DFT results

Calculations on a (2 0 1)-oriented surface of Sr₆Sc₂Al₄O₁₅ (No. 5) (terminated by a half-occupied layer of SrO over SrAlO) with r2SCAN yield a surface energy of 1.52 J/m2.
Calculations on the (0001) surface of Sr2CaAg2Al7 (R-3m) (ending in half a plane of Al over Sr) with r2SCAN yield a surface energy of 0.76 J/m2.
Calculations on a (0 0 1)-oriented surface of orthorhombic Ni₂Ge (terminated by Ni over Ge) with r2SCAN yield a surface energy of 1.81 J/m2.
With r2SCAN, we obtain for a (1 0 0)-oriented surface of IrSbS (No. 29) (terminated by SbS over Ir) a surface energy of 1.28 J/m2.
With r2SCAN, we obtain for a (101̄0)-oriented surface of Pt₂ZrAl (No. 194) (terminated by a half-occupied layer of Al over Pt₂Zr) a surface energy of 2.09 J/m2.
With r2SCAN+rVV10, we obtain for a (1 0 0)-oriented surface of Ba₆Te₂Se₃S (No. 12) (terminated by Ba₂TeSe over Ba₂SeS) a surface energy of 0.38 J/m2.
With r2SCAN+rVV10, we obtain for a (0 0 1)-oriented surface of Er₆CoBr₁₀ (No. 2) (terminated by Br over Br and Br) a surface energy of 0.21 J/m2.
Calculations on a (1 0 0)-oriented surface of LaSbTe (No. 129) (terminated by LaSbTe over LaSbTe) with r2SCAN+rVV10 yield a surface energy of 0.91 J/m2.
With r2SCAN, we obtain for a (145̄0)-oriented surface of Bi₆TeO₁₂ (No. 148) (terminated by 2 Bi (out of Bi₆TeO₄) over 2 O, 2 O, Bi₄TeO₄ (out of Bi₆TeO₄) and 2 O) a surface energy of 0.31 J/m2.
Calculations on a (0 0 1)-oriented surface of TaAs₂ (No. 12) (terminated by As over Ta) with r2SCAN yield a surface energy of 1.52 J/m2.
With r2SCAN, we obtain for a (0 0 1)-oriented surface of Np₂Se₅ (No. 137) (terminated by 2 Se over Np) a surface energy of 0.37 J/m2.
Calculations on a (4 1 0)-oriented surface of SrMgSi₂ (No. 62) (terminated by Si over Si and 2 Si) with r2SCAN yield a surface energy of 0.76 J/m2.
Calculations on a (1 1 0)-oriented surface of pyrite-type PtSb₂ (No. 205) (terminated by a half-occupied layer of Sb over PtSb) with r2SCAN yield a surface energy of 1.12 J/m2.
With r2SCAN, we obtain for the (116) surface of La2IrGa10 (I4/mmm) (ending in Ga over 3 Ga) a surface energy of 1.00 J/m2.
Calculations on a (0 0 1)-oriented surface of ZrPtGe (No. 62) (terminated by Pt over Ge) with r2SCAN yield a surface energy of 1.94 J/m2.
With r2SCAN, we obtain for a (0 0 1)-oriented surface of Rh₇Bi₄S₄ (No. 12) (terminated by a half-occupied layer of Rh over Rh and 2 S) a surface energy of 0.55 J/m2.
With r2SCAN, we obtain for the (10-10) surface of NbMn2 (P63/mmc) (ending in Mn over 2 Nb) a surface energy of 2.24 J/m2.
Calculations on a (0 1 1)-oriented surface of monazite-type LaAsO₄ (No. 14) (terminated by O over O and LaAs) with r2SCAN yield a surface energy of 0.56 J/m2.
With r2SCAN, we obtain for a (0001)-oriented surface of Y₁₀RhAl₃ (No. 194) (terminated by a half-occupied layer of Y over 3 Y) a surface energy of 1.23 J/m2.
Calculations on a (1 0 1)-oriented surface of Ba₂ZnN₂ (No. 139) (terminated by Ba over N) with r2SCAN (remark: The ionisation energy lies outside the usual range, so it may be wrong) yield a surface energy of 0.62 J/m2.
With r2SCAN, we obtain for a (1 0 0)-oriented surface of defect chalcopyrite ZnAl₂Se₄ (terminated by a half-occupied layer of Se over ZnAl₂) a surface energy of 0.56 J/m2.
Calculations on a (0 0 1)-oriented surface of BaNdInO₄ (No. 14) (terminated by O over In) with r2SCAN yield a surface energy of 1.11 J/m2.
Calculations on a (1 1 0)-oriented surface of Ag₃VSe₂S₂ (No. 35) (terminated by a half-occupied layer of Ag over Se) with r2SCAN+rVV10 yield a surface energy of 0.42 J/m2.
With r2SCAN, we obtain for a (1 1 0)-oriented surface of xenotime-type LuAsO₄ (terminated by 2 O over LuAs) a surface energy of 1.04 J/m2.